Calculated properties

We ran GGA-PBE on Zn2InN (Cmcm) and found that its density of states within about 0.2 eV of the Fermi energy is 0.234 states/eV per atom.